DFT results

According to HSE06, substitutional Zn on an Al site near the amorphous Al2O3/amorphous In3GaZn2O8 interface (at a depth of 1.2 Å in amorphous Al2O3 from interface 2, 4-fold coordinated by O) (remark: one site in one model; a metastable level; this method missed its lab check; includes rebonding) has a vertical trap level ET − EV(a-In3GaZn2O8) for charge 0 → -1 of 2.22 eV, an E_relax after vertical transition (0 → -1) of 1.55 eV and a ΔQ between the relaxed geometries of charge states 0 and -1 of 5.7 amu^½ Å.